First-principles data

Task: estimate the r²SCAN+rVV10 result for hydrogen atom bound to the bare aluminum(111) surface (areal density of adsorbates: 0.91 nm⁻²).
Answer: shortest bond from adsorbate H to surface Al 1.90 angstrom